RbCs2I3Br6 [C2/m, #12] was studied in PBEsol+D3(BJ) (remark: doubtful: it includes the strain energy of another functional's geometry), where its heat of formation equals -1.61 eV/atom.

Al2TiSrBa2O9 [P-3m1, #164] was studied in MACE-MPA-0 (machine-learned potential), where its heat of formation equals -2.87 eV/atom.

Within DFT-PBEsol, Ga4Ni8V3Zr [Pm-3m, #221] is found to have a heat of formation of -0.38 eV/atom.

Within DFT-r2SCAN, Ca4N2ClI [R-3m, #166] is found to have a heat of formation of -1.62 eV/atom.